Simulation summary

Within optB86b-vdW, SrNiSi2 (space group R3m, #160) is found to have a calculated E_gap of 0.00 eV.
Nb substituting for Hg in beta-HgS (space group F-43m) (1 in 16) was studied in DFT-r2SCAN, where its a equals 5.937 Å, its average of the 4 shortest interatomic distances from the doping site equals 2.402 Å and its relative change in volume per atom equals 0.447 %.
Within DFT-HSE06, Pd6CuGa5 (space group P2/m, #10) is found to have a calculated E_gap of 0.00 eV.
Nitrogen-site selenium (site 1 of 2) in tetragonal Nb4N3 (on 1 of 15 sublattice sites) was studied in r2SCAN+SOC (remark: doubtful: it includes the strain energy of another functional's geometry), where its ΔE_sub equals 4.13 eV.
RbKFe2Se4 (space group C2, #5) was studied in mTASK, where its maximum local spin moment equals 3.725 μB.
Within r2SCAN+D3(BJ), bromine-site chlorine (site 2 of 4) in AlBr4 (space group P-1, #2) (x_Cl = 12.5%) is found to have an a of 6.749 Å, a lattice parameter b of 7.076 Å, a length of lattice vector c of 7.293 Å, a d_avg (doped site to nearest atom) of 2.103 Å and a relative change in volume per atom of -1.933 %.
Within TM, TiIr2 (010) (space group Cmmm, #65) (t_film = 11.8 Å) is found to have a surface energy per unit area of 3.43 J/m².
Within vdW-DF3-opt1, nitrogen-site arsenic (2-fold site) in CaN6 (space group Fddd, #70) (on 1 of 36 sublattice sites) is found to have a calculated largest gap near E_F of 2.348 eV and a calculated HOMO-LUMO energy gap ΔE_HL of 2.348 eV.
Silicon-site boron (site 1 of 2) in keatite (SiO2) (on 1 of 12 sublattice sites) was studied in DFT-HSE06, where its calculated largest gap near E_F equals 5.412 eV, its calculated HOMO-LUMO energy gap ΔE_HL equals 1.897 eV, its net spin magnetic moment per cell equals 1 μB and its maximum local spin moment equals 0.383 μB. Measurements on undoped SiO2 (phase not stated) find a band gap of 8.6 eV.
Within DFT-PBEsol, NbNi2 (space group Cmcm) (remark: without LO-TO splitting) is found to have a highest phonon wavenumber at q = 0 (without LO–TO splitting) of 246 cm^-1.
Within DFT (LDA), Ba2SbSnP (100) (space group P21/m, #11) (t_film = 22.1 Å) is found to have a surface energy per unit area of 0.42 J/m².
Within r2SCAN+rVV10, a neutral tin-site vacancy in SrPd2SnAs (space group P4/nmm, #129) (30-atom supercell, referenced to the pure elements) is found to have an energy of formation of 2.23 eV.